Calculated properties

Within r²SCAN, ScZr2Rh2 (space group Cmcm) is found to have a mean Bader basin volume (Sc) of 11.1 Å³, a mean Bader basin volume (Zr) of 16.4 Å³ and a mean Bader basin volume (Rh) of 23.8 Å³.